Computed values

Mg$_2$CdTeSe$_2$ in No. 4 by optB88-vdW → alloy formation enthalpy from the Cmc21 parent compounds Mg$_2$CdTe$_3$ and Mg$_2$CdSe$_3$ 11.88 meV/atom